Calculated properties

[LDA] Au3InSb2 in I4/mmm, no. 139, (100) face, 7.9 Å thick film: work function Φ = 4.68 eV
[HSE06] IrB, (11-20) film, about 14 Å thick, with Rh for the outermost Ir: work function Φ = 5.11 eV
[PBEsol+D3(BJ)] Rb3Bi, thin (110)-oriented layer, ≈10-Å-thick layer: work function Φ = 2.62 eV
[PBEsol] HfNbMn2 in P4/mmm, no. 123, (110) face, 8.7 Å thick film: work function Φ = 4.48 eV
[r2SCAN] PtGaGe in F-43m, no. 216, (110) face, 10.5 Å thick film: work function Φ = 4.81 eV
[r2SCAN-L] Nb2Se in P4/nmm, no. 129, isolated sheet, number of layers: 3: work function Φ = 3.94 eV
[PBEsol] RuIrO4 in I4_1md, no. 109, (110) face, 11.2 Å thick film: work function Φ = 5.80 eV
[HSE06] Ta3B2, thin (101)-oriented layer, thickness ~9 Å, Nb replacing the outermost Ta atoms: work function Φ = 3.78 eV